First-principles data

| Crystal | System | Functional | Remark | Result |
|---|---|---|---|---|
| a-InGaZnO₄ (low density, 4.75 g/cc) | O atom (bonded to 1 In, 1 Ga and 1 Zn; 2.65 Å from the defect) at interstitial H (charge -1; as H on metal; nearest metals Ga at 1.6 Å, Zn at 2.4 Å, Ga at 3.3 Å, Zn at 3.4 Å and Zn at 3.5 Å) | LAK on r2SCAN geometries | such values missed their lab check; a learned potential made the glass; usually not the lowest form at this charge | quadrupole coupling C_Q of ¹⁷O 3.82 MHz |
| the Si vacancy on Pd/Si-terminated Fe2P-type Pd2Si(11-21) | top atoms shifted to the lowest form found in the cut's own cell | DFT-r2SCAN | not checked against measurements; may depend on the cell's size; the crystal distorts easily, so it may depend on the cell | effective formation energy (against the bulk, stoichiometric crystal at 300 °C) 0.88 eV |